First-principles data

zircon (ZrSiO4), substitutional lanthanum on the zirconium site (LaZr) by DD-RSH-CAM => nearest-neighbour distance dNN of La (neighbour: O), charge +1 2.28 Å, Δr(La) from the lattice site, q = +1 0.02 Å, nearest-neighbour distance dNN of La (neighbour: O), charge -1 2.32 Å, Δr(La) from the lattice site, q = -1 0.00 Å